1. CCO(a) → CO(a) + C(a) on the molybdenum (321) surface: optB88-vdW//rev-vdW-DF2 (remark: not checked against measurements) reaction energy E_rxn, non-interacting separate adsorbates 0.04 eV
2. rearrangement of surface-bound C6 from its cyclic to its open-chain isomer on the Ru (10-15) facet, chain-C6: a chain of bare carbon atoms, ring-C6: a ring of bare carbon atoms: optB88-vdW//rev-vdW-DF2 (remark: not checked against measurements) reaction energy E_rxn, non-interacting separate adsorbates -1.50 eV